First-principles data

DFT (r2SCAN) run on BeFe₂ in I4/mcm, no. 140 finished: maximum on-site magnetic moment = 2.67 μB, magnetization = 1.87 T, modulus of the electron spin polarization P(EF) = 34 %, energy by which FM order is favored over the best competing order = 178 meV per magnetic atom
DFT (r2SCAN) run on Sc3MgRh4 in Im-3m finished: magnetization M = 0.0 μB per atom
r²SCAN+rVV10 run on Zn₂CdCaSe₄ in I4̄2m, no. 121 finished: bulk modulus K = 53 GPa
DFT (r2SCAN) run on Sn₄CuS₈ in F4̄3m, no. 216 finished: ΔEf = -0.5 eV per atom
DFT (PBEsol) run on Ni₂ScGe in P6₃/mmc, no. 194 finished: electrical resistivity due to phonon scattering at 300 K along the least resistive direction = 11.44 μΩ cm, ratio of the resistivity along the least conductive direction to that along the most conductive = 3.23, ρph(77 K) from Ziman's resistivity formula = 2.06 μΩ cm, temperature coefficient of the phonon-limited resistivity at 300 K = 0.369 % per K, Drude transport lifetime τtr at T = 300 K = 14.9 fs, ħω_p (PBEsol) = 4.69 eV
DFT (r2SCAN) run on TbTaO4 in P2/c, (11-1) surface finished: surface formation energy = 1.0 J/m^2
hybrid DFT (HSE06) run on WMg₂O₅ in Cmcm, no. 63 finished: magnetization M = 0.0 μB per atom
DFT (r2SCAN) run on MnCu₄S₄ in I4̄2m, no. 121 finished: shear modulus G = 33 GPa, Young's modulus of elasticity = 88 GPa
r²SCAN, from the optical spectrum run on ordered Hg₀.₂₅Cd₀.₇₅ in P6₃/mmc, no. 194 finished: free-carrier plasma frequency ωp = 7.57 eV
DFT (r2SCAN) run on In₆YLa in P4/mmm, no. 123 finished: ΔEf = -0.6 eV per atom
r²SCAN, with independent particles run on Zr₂NaAsTe₂ in R3̄m, no. 166 finished: k_film(365 nm) = 1.59, optical constant n of the film at a wavelength of 365 nm = 3.15
DFT (r2SCAN) run on La2ZrO5 in Pnma finished: phonon mean free path at 50% cumulative lattice thermal conductivity at 300 K (BTE, r2SCAN) = 15.1 nm, isotopically pure average lattice thermal conductivity at 300 K (r2SCAN, BTE) = 1.79 W/mK, 4ph scattering rate Γ_4ph normalised by the total rate for heat-carrying modes at 300 K (BTE with r2SCAN force constants) = 18.9 %
hybrid DFT (HSE06) run on GaSiTe in R3̄m, no. 166 finished: theoretical minimum direct band gap = 1.50 eV
HISS run on Ga₂InN₃ in Cmc2₁, no. 36 finished: theoretical Eg (HISS) = 2.92 eV, theoretical smallest vertical gap relative to the band gap Eg, both from HISS = 0.00 eV
DFT (PBEsol) run on In2SbSe in P4/mmm finished: electrical resistivity due to phonon scattering at 300 K along the least resistive direction = 19.59 μΩ cm, ratio of the resistivity along the least conductive direction to that along the most conductive = 1.02, ρph(77 K) from Ziman's resistivity formula = 4.05 μΩ cm, temperature coefficient of the phonon-limited resistivity at 300 K = 0.345 % per K, Drude transport lifetime τtr at T = 300 K = 6.8 fs, ħω_p (PBEsol) = 6.04 eV
DFT (r2SCAN) run on In₂MgSc₅ in Amm2, no. 38 finished: shear modulus G = 35 GPa, Young's modulus of elasticity = 90 GPa